Compound & System & Method & Remark & Quadrupole coupling C_Q of ¹¹⁵In [MHz] \\
\hline
amorphous ternary oxide containing indium and zinc in a mole ratio of 2 to 1 & In atom (bonded to 6 O at 2.15 to 2.30 Å), defect-free quenched configuration #5 & HSE06 on r2SCAN geometries & such values missed their lab check, which had only other elements; a learned potential made the glass & 94 \\
amorphous In₂O₃ (a-In₂O₃) & In atom (bonded to 6 O; 3.95 Å from the defect) at an O vacancy holding one H (charge +1; as H on metal; the missing O was bonded to 4 In; nearest metals In at 2.0 Å, In at 2.3 Å, In at 2.4 Å, In at 2.8 Å and In at 4.0 Å) & LAK on r2SCAN geometries & such values missed their lab check, which had only other elements; a learned potential made the glass & -152 \\